Computed values

crystal, system, theory, remark, result
"SiMeCl3 adsorbed on Ru(0001), with a full layer of H in fcc hollows", 0.99 intact molecules per nm², r2SCAN+rVV10, -, net Bader charge of the adsorbate -0.02 e; Δφ upon adsorption 0.05 eV
N2H4 adsorbed on O-precovered Mo(110) with 10.7 O atoms per nm², slab cell with a surface area of 1.12 nm², rev-vdW-DF2, the layer has a lower arrangement that the search missed, net Bader charge of the adsorbate 0.26 e; work function shift upon adsorption -1.23 eV; upper end of the adsorbate's harmonic vibrational spectrum 3388 1/cm
SiHMe3 adsorbed on α-quartz SiO2(0001) with 9.7 geminal silanols per nm², 0.70 intact molecules per nm², r2SCAN+rVV10, -, net Bader charge of the adsorbate 0.02 e; shift in the local vacuum level above the surface upon adsorption -0.20 eV